PtNiSi4 [R-3m, #166] was studied in PBE, where its mean atomic volume equals 15.0 Å3/atom. Within PET-OMAD-S (machine-learned potential), SiGe [I-4m2, #119] (-2.4% biaxial strain in the (001) plane) is found to have a mean atomic volume of 20.7 Å3/atom. niobium phosphide (NbP) [I41md, #109] (-2.4% biaxial strain in the (100) plane) was studied in PET-OMat-S (machine-learned potential), where its mean atomic volume equals 15.7 Å3/atom. Within r2SCAN+rVV10, TlBi [P4/mmm, #123] is found to have a mean atomic volume of 30.8 Å3/atom.